Simulation summary

scalar-relativistic ωB97M-V run on Ne–Sn pair (neutral atoms, isolated), lowest electronic state found, relative to the separate atoms (remark: not checked against measurements) finished: interaction energy at a separation of 0.2 Å = 9127.0 eV, interaction energy at a separation of 0.25 Å = 5614.7 eV, interaction energy at a separation of 0.3 Å = 3697.9 eV, interaction energy at a separation of 0.35 Å = 2579.2 eV, interaction energy at a separation of 0.4 Å = 1855.6 eV, interaction energy at a separation of 0.45 Å = 1346.3 eV
LDA run on anatase TiO2, (112) film at +2% biaxial strain, space group C2/c, the ideal anatase cell's axes a ≤ b, single domain at 0 K and fixed strain (remark: the same calculation in r2SCAN+rVV10 missed its lab check) finished: large-signal out-of-plane permittivity over ±1 MV/cm = 43.7, induced polarization along the film normal at E = 1 MV/cm = 3.78 μC cm⁻², out-of-plane Wst at 1 MV/cm = 1.89 J/cm³
PBEsol run on anatase TiO2 with 1 Be for Ti and 2 F for O in 8 formula units, lowest arrangement found, stress-free (remark: the same calculation in r2SCAN+rVV10 missed its lab check; these methods wrongly put other TiO2 phases below rutile) finished: ΔE_tot w.r.t. the rutile-type phase = -15.7 meV per formula unit
r²SCAN on r²SCAN+rVV10 geometries run on β-Si₃N₄(0001) termination carrying 6.0 NH₂ + 6.0 NH per nm², surface N atom (bonded to 2 H and Si, and to Zn of the adsorbate; level with the adsorbate-free surface's top heavy atom) beside intact adsorbed ZnMe2, coverage 0.67 per nm² finished: N Bader charge (ground state) = -1.60 e, N Bader charge (core-hole state, incl. hole charge) = -1.45 e
r²SCAN+rVV10 run on isolated slab with 5 metal-atom layers built from bulk non-polar Pbcn HfO₂ in the (111) orientation, indexed on a 4.9 × 5.7 × 5.2 Å cell, with 1 HF taken up on each face per 48 Å² cell (remark: not checked against measurements) finished: ⟨q_Bader⟩ of cations in cation layer 1 (surface layer = 1, average of both faces) = 2.64 e, ⟨q_Bader⟩ of cations in cation layer 2 (surface layer = 1, average of both faces) = 2.67 e, ⟨q_Bader⟩ of cations in cation layer 3 (surface layer = 1, average of both faces) = 2.67 e
RPBE ΔSCF on r²SCAN+rVV10 geometries run on Mo(110), with half a layer of O in threefold hollows (2×1), C atom (bonded to H and 2 C; one of 2 alike) of intact adsorbed (benzene)(1,3-cyclohexadiene)ruthenium, coverage 0.89 per nm² (remark: not checked against measurements; partly dissociated, with a bond stretched by over 18%; at best metastable, as a reacted form is lower) finished: core-level C 1s binding-energy shift (relative to C bonded to H, 2 C and Ru in gaseous Ru(C6H6)(chd), 1.41, 1.42 and 2.21 Å from its heavy neighbours, after adding the adsorbate-free surface's work function) = -1.58 eV
PBEsol run on Q³ α-cristobalite SiO₂(101) surface (4.9 SiOH nm⁻²), band of the O-H stretch of hydrogen-bonded OH bonded to Si (one mode per cell) at the reacting site after the step O-HfCl3* + NH3 → O-HfCl2(NH2)* + HCl (earlier: HfCl4 binds at O-H and loses Cl as HCl), 1.6 nm² cell (remark: not checked against measurements; the product may have lower forms) finished: per-cell infrared absorption intensity for light polarized normal to the surface = 410 km/mol
ωB97M-V//ωB97X-D3(BJ) run on dissociative electron attachment to gas-phase SiClI₂ yielding SiClI⁻ + I (remark: not checked against measurements) finished: 0 K thermochemical limit for the reaction = -0.14 eV
rev-vdW-DF2 run on CH₃CH(CH₃)CH₃(ads) on RuAl(100) with Al termination finished: internal C-C bond length of the adsorbate = 1.53 Å
r²SCAN+rVV10 run on isolated slab with 6 metal-atom layers built from bulk P21/c Hf₀.₅Zr₀.₅O₂ in the (001) orientation, Hf and Zr in alternate planes, with 1 × (3 O replaced by 2 N) on each face per 27 Å² cell (remark: not checked against measurements) finished: mean M–(μ_4-N) bond distance on the face with the higher vacuum energy level = 2.13 Å, mean QTAIM charge of N coordinated by 4 cations at the surface with the higher vacuum level = -1.71 e, mean M–(μ_2-O) bond distance on the face with the higher vacuum energy level = 2.04 Å, mean QTAIM charge of O coordinated by 2 cations at the surface with the higher vacuum level = -1.29 e, mean M–(μ_3-O) bond distance on the face with the higher vacuum energy level = 2.06 Å, mean QTAIM charge of O coordinated by 3 cations at the surface with the higher vacuum level = -1.33 e
ωB97M-V//ωB97X-D3(BJ) run on dissociative electron attachment to gas-phase SbH₂(NH₂) yielding SbH(NH₂)⁻ + H (remark: not checked against measurements) finished: 0 K thermochemical limit for the reaction = 1.64 eV
HSE06 run on 4H-CSi, Cd_Si, in its lowest form at each charge (remark: not checked against measurements) finished: relaxation volume in charge state -1 with the Fermi level at the valence band maximum = 10.8 Å^3, relaxation volume (charge state -1, electron reservoir at the CBM) = 10.4 Å^3, biaxial strain coefficient of the formation energy ((001) plane, tensile strain positive) in charge state -1, Fermi energy at the valence-band maximum = -220 meV/%, strain sensitivity of the defect formation energy under [100] uniaxial tensile stress, signed minimum over orientations (q = -1, Fermi level at VBM) = -125 meV/%, formation energy change per unit tensile strain under [100] uniaxial stress, highest value over orientations, q = -1, EF at the valence band maximum = -68 meV/%
ωB97X-D3(BJ) run on gaseous PtF2⁺, quartet, cation of: platinum difluoride finished: zero-point vibrational energy = 0.118 eV
rev-vdW-DF2 run on adsorbate-free Ru(0001) surface, ordered monolayer of the thiol C4H10S (R-SH → RS* + ½ H2, R = butyl), 5.29 molecules per nm², 1 per cell (remark: this kind of calculation missed its lab check; such changes were mostly too negative) finished: work function shift relative to the uncoated surface = -2.47 eV
r²SCAN on PBEsol geometries run on orthorhombic IrSi (Pnma), randomly placed Si vacancies, 3.0 per 100 lattice sites, or 6% of the Si sites (remark: a cell changed shape, which a film might not allow) finished: N(EF) = 0.22 states/(eV atom)
LAK + Boltzmann transport with a constant relaxation time run on hexagonal B₂Ir₃Y (P6/mmm), r2SCAN structure (remark: the same calculation in r2SCAN missed its lab check on Hall coefficients for a constant mean free path; so anisotropic that a polycrystal's value can lie far from the mean) finished: initial slope dρ_H/dB of the ordinary Hall resistivity for B ∥ a at 295 K (negative if electron-like) = 3.07 ×10⁻¹⁰ m³/C, low-field ordinary Hall coefficient RH at 295 K for B ∥ c = -5.19 ×10⁻¹⁰ m³/C, ordinary Hall effect (OHE) coefficient averaged over orientations at 295 K (weak field, negative for electrons) = 0.317 ×10⁻¹⁰ m³/C
rev-vdW-DF2//r²SCAN+rVV10 run on ZnF2(110), reaction Zn* + 2 F* + Hhfac(g) → Zn vacancy + ZnF(hfac)(g) + HF(g) at a top Zn atom (originally bonded to 5 F), 1.65 nm² cell (remark: r2SCAN+rVV10 missed its lab check on which materials etch) finished: energy of the overall reaction per atom removed = 2.74 eV
scalar-relativistic r²SCAN run on N–Rh pair (neutral atoms, isolated), lowest electronic state found finished: E(next) − E(lowest) for the electron configurations found at R = 0.2 Å = 0.64 eV, E(next) − E(lowest) for the electron configurations found at R = 0.25 Å = 0.64 eV, E(next) − E(lowest) for the electron configurations found at R = 0.3 Å = 0.37 eV, E(next) − E(lowest) for the electron configurations found at R = 0.35 Å = 0.03 eV, E(next) − E(lowest) for the electron configurations found at R = 0.4 Å = 0.27 eV, E(next) − E(lowest) for the electron configurations found at R = 0.45 Å = 0.31 eV
r²SCAN + T-matrix and Boltzmann transport run on AlAs, Ge_As, charge -1, no free-carrier scattering (remark: this method missed its lab check on dopants that give free carriers; the defect's scattering is probably a little low; the change in the bonds probably reaches beyond the atoms calculated) finished: critical defect concentration for a 10% drop in κL at room temperature = 4.7e+19 cm^-3, critical defect concentration for a 50% drop in κL at room temperature = 8.7e+20 cm^-3
harmonic transition-state theory on optB88-vdW//rev-vdW-DF2 run on reaction Ir(MeCp)(chd)* + O* → Ir(cyclo[C(CH2)CHCHCHCH])(chd)* + OH* on Ir(111), chd: 1,3-cyclohexadiene (remark: the same calculation in rev-vdW-DF2 missed its lab check on barriers) finished: base-10 logarithm of the per-site forward rate constant in s⁻¹ at 200 °C and unit coverages = 2.2, base-10 logarithm of the per-site forward rate constant in s⁻¹ at 300 °C and unit coverages = 4.1, base-10 logarithm of the per-site forward rate constant in s⁻¹ at 400 °C and unit coverages = 5.3, log10 of the reverse rate constant in s⁻¹ at 300 °C, per site at unit coverages = -15.3
ωB97M(2) with measured sublimation enthalpies and rev-vdW-DF2's formation energy of the solid run on the reaction Co(CH2CHCH2)(CO)3(g) + 2 SiH3N(CH3)2(g) → CoSi2(s) + CH3CHCH2(g) + 2 HN(CH3)2(g) + 3 CO(g) + 3/2 H2(g) (remark: the same calculation in ωB97M-V missed its lab check) finished: ΔHr at 298 K = 2.23 eV
r²SCAN+rVV10 run on clean Ge(3 ML)/Si(001)-(2×1), reaction Si2H6(g) → Si2H5* + H* (dissociative adsorption) at the two atoms of one dimer (bare Ge and bare Ge), 2.36 nm² cell finished: d(Si–Ge) at the TS (bond formed) = 2.83 Å, d(H–Ge) at the TS (bond formed) = 1.60 Å, TS bond length of the Si–H bond that is cleaved = 1.96 Å, lower bound on the magnitude of the imaginary frequency at the transition state = 172 cm⁻¹
ωB97M-V//r²SCAN+rVV10 run on amorphous MoO3 with 4.1 OH per nm² (a model of molybdenum's native oxide), MoO2Cl2 adsorbed on a full inhibitor layer of butylphosphonic acid (bound by BuPO3H2 + OH* → PC4H10O3* + H2O; 3.4 per nm²), less one molecule per cell,, 1.46 nm² cell (remark: not checked against measurements; one patch of a glass that a learned potential made; the reference layer relaxed to a lower form) finished: molecular adsorption energy (negative if bound) = -0.76 eV
r²SCAN ΔSCF run on a-In-Zn-O (cation ratio In:Zn = 1:3), Zn atom (neighbours O at 1.97, 1.98 and 1.99 Å; H at 1.63 Å; nearest metal Zn at 2.87 Å; 1.63 Å from the defect) at interstitial H (charge -1; as H on metal; nearest metals Zn at 1.6 Å, Zn at 1.7 Å, Zn at 2.6 Å, Zn at 2.6 Å and Zn at 2.8 Å) (remark: not checked against measurements; a learned potential made the glass; usually not the lowest form at this charge; includes a lasting rearrangement of the glass; without the cell's charged background, about 0.2 eV higher per unit of positive charge) finished: ΔEB(Zn 2p) with respect to the pristine-film Zn average = 0.35 eV